K2GaB5O10·4H2O in C2221 | r2SCAN | electric field gradient V_zz at K 1.77 ×10²¹ V/m² | K quadrupolar asymmetry parameter η_Q 0.86 | abs(C_Q) for K 2.57 MHz | frequency of the uppermost K NQR line 1.44 MHz | electric field gradient V_zz at Ga -1.85 ×10²¹ V/m² | Ga quadrupolar asymmetry parameter η_Q 0.25
Ti2Ni3Al in #123 | r2SCAN | electric field gradient V_zz at Ti -0.08 ×10²¹ V/m² | Ti quadrupolar asymmetry parameter η_Q 0.00 | abs(C_Q) for Ti 0.497 MHz | frequency of the uppermost Ti NQR line 0.106 MHz | electric field gradient V_zz at Al -0.93 ×10²¹ V/m² | Al quadrupolar asymmetry parameter η_Q 0.00